{"compound": "gaseous C8H18Cl4Si2 (SMILES CC(C)(C)[Si](Cl)(Cl)[Si](Cl)(Cl)C(C)(C)C)", "system": "from the crystal with space group P-1, 1 formula unit per primitive cell", "method": "rev-vdW-DF2", "dipole moment μ [D]": 0.00, "average length of the Si–Cl bonds [Å]": 2.081, "average length of the Si–C bonds [Å]": 1.903, "mean Si-Si bond length [Å]": 2.369}
{"compound": "the reaction HF* → F* + H* on Ni/Si-terminated NiSi(111)", "method": "harmonic transition-state theory on rev-vdW-DF2", "remark": "this method missed its lab check on barriers", "log10 of the rate constant of the forward reaction in s⁻¹ at 200 °C": 10.1, "log10 of the rate constant of the forward reaction in s⁻¹ at 300 °C": 10.2, "log10 of the rate constant of the forward reaction in s⁻¹ at 400 °C": 10.4, "log10 of the reverse rate constant in s⁻¹ at 300 °C, per site at unit coverages": -7.2, "base-10 logarithm of the reactive sticking coefficient at 300 °C": -1.7}
{"compound": "bare Ru(0001)", "system": "reaction Hf(NMe2)4 → C8H23HfN4* + H* (by C-H scission; Hf(NMe2)4 = tetrakis(dimethylamido)hafnium) at a full inhibitor layer of HCOOH (bound by HCOOH → CHO2* + ½ H2; 7.6 per nm²), less one molecule per cell,, 1.57 nm² cell", "method": "r²SCAN+rVV10", "remark": "the inhibitors move aside, over an unknown barrier", "Bader charge of the reacting C atom at the transition state [e]": 0.60, "Bader charge of the reacting H atom at the transition state [e]": -0.13}
{"compound": "the gas-phase dissociative electron attachment e⁻ + P(OEt)3 → P(OEt)2⁻ + OEt", "method": "PBE0-D3(BJ)//ωB97X-D3(BJ)", "remark": "not checked against measurements; a structure keeps a stray imaginary mode", "thermodynamic threshold energy at 0 K [eV]": 3.21}
{"compound": "α-cristobalite SiO2(101) with 4.9 single silanols per nm²", "system": "Hf atom (in C6H19BHfN3O2; bonded to 3 N and O, and to O of the surface) of the adsorbed product of the step B-O-H* + Hf(NMe2)4 → B-O-Hf(NMe2)3* + HNMe2 (earlier: BCl3 binds at O-H and loses Cl as HCl, then H2O replaces the grafted group's Cl with OH, releasing HCl (twice)), coverage 0.61 per nm²", "method": "r²SCAN ΔSCF on r²SCAN+rVV10 geometries", "remark": "its lab check passed, but had no case like this; its calibration, in a metal, may not carry over; the product may have lower forms; less sure for a transition metal in a compound", "E_B(Hf 4f7/2) (adsorbate-free surface E_vac = 0, calibrated to one experimental line) [eV]": 20.86}
{"compound": "2H-aluminium nitride", "system": "point defect Pᵢ, defect charge of -1", "method": "PBEsol (partly with r²SCAN force constants) + T-matrix", "remark": "not checked against measurements; the defect's scattering is probably a little low; a weak resonance can come from the cell's size", "phonon-scattering resonance frequency f_res [THz]": 2.6}
{"compound": "SiH₃CH₃ on Si-terminated tetragonal WSi₂(112)", "method": "rev-vdW-DF2", "zero-point energy change on adsorption (ΔZPE) [eV]": 0.01, "sum of net atomic Bader charges over the adsorbate [e]": -0.03, "work function shift on adsorption at 1 adsorbate per 1.24 nm² [eV]": -0.08, "largest harmonic frequency of the adsorbed species [cm^-1]": 3022}
{"compound": "Sr-substituted wurtzite ZnO (8.33% cation-site substitution)", "system": "no applied stress, one SQS realization with cell contents Zn₄₄Sr₄O₄₈, uniformly poled (one domain)", "method": "r²SCAN+rVV10", "remark": "not checked against measurements", "C11 [GPa]": 189, "C12 [GPa]": 123, "C13 [GPa]": 111, "C33 [GPa]": 192, "C44 [GPa]": 33}
{"compound": "SiCH2CHCH2 adsorbed on Si-terminated IrSi(011) (axes b < a < c)", "method": "rev-vdW-DF2", "sum of net atomic Bader charges over the adsorbate [e]": -0.40, "work function shift on adsorption at 1 adsorbate per 1.57 nm² [eV]": -0.36, "largest harmonic frequency of the adsorbed species [cm^-1]": 2998}
{"compound": "fluorine-on-oxygen substitutional defect in amorphous indium-gallium-zinc oxide (In:Ga:Zn molar ratio of 3:1:2)", "system": "replacing O that had bonds to Ga (1.85 Å), Zn (2.02 and 2.05 Å) and In (2.11 Å), n-type limit (E_F at CBM), ½F₂ and ½O₂ reservoirs", "method": "DD-PBE0", "remark": "a learned potential made the glass; not checked against measurements; one site in one model; the ion has left its site, so it's more like an interstitial near a neutral vacancy; includes a lasting rearrangement of the glass", "E^f (q = -1) [eV]": 0.40}
{"compound": "(001) facet of CuCl₂", "system": "reaction Cu* + Cl* + C2H6(g) → Cu(C2H5)* + HCl(g) at a top Cu atom (originally bonded to 4 Cl), 1.67 nm² slab cell", "method": "rev-vdW-DF2//r²SCAN+rVV10", "remark": "not checked against measurements; a lower magnetic state may exist; a state may be metastable; an electron also moves, which the equation doesn't show; its electronic state is in doubt", "energy of reaction for ligand uptake [eV]": 0.89}
{"compound": "Mo", "space_group": "Im-3m", "system": "jump of one solute Zn atom into a neighboring Mo vacancy, 2.73 Å jump with fractional vector 0.5, 0.5, 0.5", "method": "DFT (r2SCAN)", "remark": "not checked against measurements", "migration barrier [eV]": 0.52}
{"compound": "hydrogen–argon neutral-atom pair in isolation", "system": "lowest state found, impact parameter b = 0, vs. E_cm", "method": "scalar-relativistic Hartree-Fock", "remark": "not checked against measurements", "distance of closest approach at 1 eV [Å]": 1.799, "distance of closest approach at 3 eV [Å]": 1.362, "distance of closest approach at 10 eV [Å]": 0.904, "distance of closest approach at 30 eV [Å]": 0.657, "distance of closest approach at 100 eV [Å]": 0.4371, "distance of closest approach at 300 eV [Å]": 0.2567}
{"compound": "amorphous In-Ga oxide (In:Ga = 1:5)", "system": "Ga atom (bonded to 4 O at 1.79 to 1.90 Å), defect-free, quenched sample 1", "method": "DFT (r2SCAN)", "remark": "such values missed their lab check; a learned potential made the glass", "⁷¹Ga quadrupolar coupling constant C_Q [MHz]": -22.8, "electric field gradient asymmetry parameter": 0.40}
{"compound": "clean amorphous InGaZnO₄ surface", "system": "etch step *In + *OH + HBr(g) → *In-Br + H2O(g) (HBr turning OH into H2O, with its Br going to In; once the site has reacted with 1 HBr), 1.16 nm² slab cell", "method": "r²SCAN+rVV10", "remark": "not checked against measurements; one patch of a glass that a learned potential made; the reference surface relaxed to a lower form", "E_ads of the reactant prior to reaction (more negative = stronger binding) [eV]": -0.72}
{"compound": "O in place of one Ni atom in the top plane of the ferromagnetic Ni(111) surface", "system": "O moves off-site on relaxation", "method": "RPBE on rescaled rev-vdW-DF2 geometries", "remark": "the same calculation in rev-vdW-DF2 missed its lab check on pure metals; metastable, as the impurity lies lower away from the site", "substitutional defect formation energy E_f (μ_O from gas-phase H₂O minus H₂, μ_Ni from the ferromagnetic elemental solid) [eV]": 1.63, "seg. energy (ref. like site at depth 4.0 Å, negative favors this site) [eV]": -1.73}
{"compound": "hydroxylated m-HfO₂(-111) with terminal and bridging OH coverages of 2.3 and 2.3 nm⁻²", "system": "surface O atom (bonded to 2 Hf, and to Hf of the adsorbate; 0.6 Å below the adsorbate-free surface's top heavy atom) beside the adsorbed product of the step O-H* + (O)2Hf(NMe2)2* → (O)3Hf(NMe2)* + HNMe2 (earlier: Hf(NMe2)4 binds at O-H and loses NMe2 as HNMe2, then the grafted group loses NMe2 as HNMe2 to another O-H), adsorbed at an areal density of 0.76/nm²", "method": "r²SCAN on r²SCAN+rVV10 geometries", "remark": "the product may have lower forms", "ground-state Bader charge of O [e]": -1.32, "atoms-in-molecules (AIM) charge on O with the core vacancy present and its charge counted [e]": -0.79}
{"compound": "short-circuited metal-insulator-metal stack (metal: Cr(111), insulator: wurtzite Al₀.₇₅Sc₀.₂₅N(0001))", "system": "8 cation planes thick, ordered alloy with zigzag chains of the rarer cation, bcc Cr strained to fit the film, abrupt single-domain model, at the interface that the polarization points toward", "method": "r²SCAN+rVV10", "remark": "not checked against measurements; the electrode is strained by up to 7.1%; an electrode reconstructed", "number of contacts per unit area between film N and electrode Cr atoms [per nm²]": 5.6, "smallest interatomic separation between film-side N and electrode-side Cr [Å]": 2.07, "mean contact distance d(N_film–Cr_electrode) [Å]": 2.15, "number of contacts per unit area between film Al and electrode Cr atoms [per nm²]": 22.3, "smallest interatomic separation between film-side Al and electrode-side Cr [Å]": 2.47, "mean contact distance d(Al_film–Cr_electrode) [Å]": 2.65}
{"compound": "an isolated pair of neutral Sc and Lu atoms", "system": "lowest electronic state found", "method": "scalar-relativistic r²SCAN", "highest occupied molecular orbital energy at a separation of 0.3 Å [eV]": -4.57, "highest occupied molecular orbital energy at a separation of 0.35 Å [eV]": -4.39, "highest occupied molecular orbital energy at a separation of 0.4 Å [eV]": -5.32, "highest occupied molecular orbital energy at a separation of 0.45 Å [eV]": -5.10, "highest occupied molecular orbital energy at a separation of 0.5 Å [eV]": -5.00, "highest occupied molecular orbital energy at a separation of 0.6 Å [eV]": -4.92}
{"compound": "SiH₃SiHSiH₃* → SiH₃SiH* + SiH₃* on Si-terminated C54-TiSi₂(111)", "method": "RPBE//rev-vdW-DF2", "remark": "not checked against measurements", "reaction energy with each species adsorbed separately [eV]": -0.17}
{"compound": "cubic Al1 Sc1", "space_group": "Pm-3m, #221", "system": "H at a vacancy trap on the Al sublattice, H coordinated by 1 Al and 4 Sc", "method": "DFT (r2SCAN)", "energy quantum of the softest of the three localised hydrogen vibrations with the host held fixed [meV]": 93, "H LVM energy (middle of 3 modes, fixed host) [meV]": 93, "highest H vibrational frequency ħω in the rigid-lattice approximation [meV]": 133}
{"compound": "rutile-phase TiO₂ containing 2 Ga in place of Ti and 1 vacant O site per 12 formula units", "system": "lowest arrangement found, stress-free, space group Pmm2, the ideal rutile cell's axes a ≤ b", "method": "PBEsol on r²SCAN+rVV10 geometries", "remark": "not checked against measurements", "mean Born dynamical charge of oxygen in the a direction [e]": -2.80, "mean oxygen dynamical effective charge along the b axis [e]": -2.80, "mean cc component of the Born effective charge tensor of O [e]": -3.43}
{"compound": "Al-doped Ti(0001) (one substitutional dopant, site 4.5 Å below the surface)", "method": "RPBE on rescaled rev-vdW-DF2 geometries", "remark": "the same calculation in rev-vdW-DF2 missed its lab check on pure metals; magnetic, but relaxed without spin", "substitutional energy of Al at the Ti site (μ_Al and μ_Ti from the pure solids) [eV]": -0.96}
{"compound": "second transition state in the aqueous cleavage of the Si-H bond of Si(GeH3)2F-H (a cluster model of SiGe) by OH⁻", "system": "3 further explicit waters, etchant at 1 mol/L, associative path; at this point: Si-H breaks and 2 H transfers", "method": "ωB97M-V/SMD//B3LYP-D4", "Wiberg bond index of the Si–H bond to the leaving group": 0.22, "IAO net charge q(Si) of the central atom [e]": 1.11, "net atomic charge of the leaving H from IAO population analysis [e]": -0.30}
{"compound": "subsurface interstitial C under the Ru/Si-terminated CsCl-type RuSi(110) surface", "system": "1.4 C atoms/nm², most stable site 2.15 to 4.3 Å deep", "method": "r²SCAN+rVV10 on rescaled rev-vdW-DF2 geometries", "remark": "the same calculation in rev-vdW-DF2 missed its lab check on pure metals", "E_abs(C) relative to gas-phase CH₄ minus 2 H₂ (negative = energetically favorable) [eV]": 3.78, "energy with respect to surface-adsorbed C [eV]": 1.24}
{"compound": "wurtzite gallium mononitride", "space_group": "P6₃mc, #186", "system": "Be_Ga–O_N center, charge 0, C3v symmetry, local vibrational mode: the 2nd highest of 4, 2-fold degenerate, in a phonon gap", "method": "DFT (r2SCAN)", "remark": "its lab check passed, but had no case like this", "ν_harm [cm^-1]": 504, "harmonic vibrational frequency with ¹⁸O substituted for ¹⁶O at the defect O atom [cm^-1]": 485}
{"compound": "cubic Li2 Pt1 Sb1", "space_group": "F-43m, #216", "method": "RPBE", "lattice parameter a [Å]": 6.416}
{"compound": "RhF₅* -> RhF₄* + F* on RhSi(011) with the MnP structure, Si-terminated, in the b < a < c setting", "method": "RPBE//rev-vdW-DF2", "remark": "the saddle is mainly another motion than the bond's breaking; further bonds break past the saddle", "forward barrier E_a,fwd, referenced to the adsorbed reactant [eV]": 0.08}
{"compound": "isolated TiO₂(112) slab of 6 cation layers cleaved from bulk anatase (I41/amd)", "system": "adsorbate density 1 HCl/29 Å² on each face", "method": "r²SCAN+rVV10", "remark": "not checked against measurements", "⟨d_M–OH⟩ for surface μ_2-OH [Å]": 1.96, "average Bader charge of surface OH bonded to 2 cations [e]": -0.60}
{"compound": "tetragonal (P42/nmc) Hf0.5Zr0.5O2 with Ce on 6.25% of the cation sites", "system": "clamped to the polar phase's (111) plane at -1% biaxial strain, in its own lowest orientation, one quasi-random Hf15Zr15Ce2O64 cell", "method": "r²SCAN+rVV10", "remark": "this method missed its lab check; functionals disagree widely", "mean static k value at fixed strain": 77.6, "out-of-plane static permittivity at fixed strain, fourfold axis about 55° from the film normal": 120.0, "ε_min^S (static, smallest principal value)": 19.0, "intermediate principal value of the clamped static dielectric tensor": 49.8, "largest principal static dielectric constant at fixed strain": 164.0}
{"compound": "scission of the Si-N bond of SiF₃-NH₂ (a Si3N4 model cluster) by OH⁻ in aqueous solution", "system": "with 3 extra explicit water molecules and 1 M etchant, via an associative route", "method": "LC-ωPBE-D3(BJ)/SMD//B3LYP-D4", "remark": "this method missed its lab check", "Gibbs free energy of association of the separated reactants into the reactant complex at 25 °C [kJ/mol]": 38.0, "Gibbs energy of activation Δ‡G for TS1 measured from the isolated reactants (formation of the Si-O bond, 25 °C) [kJ/mol]": 45.9, "ΔG of the first intermediate (adduct) vs. separated reactants at 25 °C [kJ/mol]": 13.1, "G_rel of intermediate 2 (adduct, 25 °C, reference: reactants at infinite separation) [kJ/mol]": -62.5, "G(TS3, H transfer) − G(isolated reactants) at 25 °C [kJ/mol]": -27.4, "relative Gibbs energy of intermediate 3 (adduct, 25 °C, separated reactants = 0) [kJ/mol]": -43.3}
{"compound": "monoclinic Al7 In1 N8", "space_group": "Cm, #8", "system": "point defect La_In, alloy with an ordered atomic arrangement", "method": "DD-RSH-CAM", "remark": "a charge may not be stable", "emission FWHM at 300 K for electron capture in charge state +1 [eV]": 0.59}